Si(100)-(2×1):H with one H bonded to each Si of every dimer, band of the symmetric C-H stretch of CH3 bonded to C (one mode per cell) at the reacting site after the step Si-H* + Hf(NEtMe)4 → Si-NEtMe* + HfH(NEtMe)3, simulation cell of 1.2 nm² | r2SCAN+rVV10 (remark: the product may have lower forms) | harmonic wavenumber 3018 cm-1 | anharmonic wavenumber (Morse estimate) 2890 cm-1 | harmonic wavenumber with D in place of H 2169 cm-1
α-cristobalite SiO2(101) with a single-silanol density of 4.9 nm⁻², band of the skeletal bend at CH bonded to two C and Hf (the lower in wavenumber of 2 such; 2 modes per cell) at the reacting site after the step O-Hf(C5H5)(NMe2)2* → O-HfH(C5H5)(NMe2)* + MeN=CH2 (earlier: HfCp(NMe2)3 binds at O-H and loses NMe2 as HNMe2), simulation cell of 1.6 nm² | rev-vdW-DF2 (remark: such values missed their lab check in r2SCAN+rVV10; the product may have lower forms) | harmonic wavenumber (intensity-weighted mean) 607 cm-1